When Rh₇Co [Fm-3m] is calculated with MACE-MPA-0 (machine-learned potential) (remark: not the ground state), the polycrystalline shear modulus in the Voigt-Reuss-Hill approximation is 146.8 GPa, the Hill Young's modulus E_H is 374.1 GPa, the elastic stiffness constant C11 is 416.5 GPa, the elastic stiffness constant C12 is 206.2 GPa, the elastic stiffness constant C44 is 183.5 GPa and the ν_VRH is 0.274.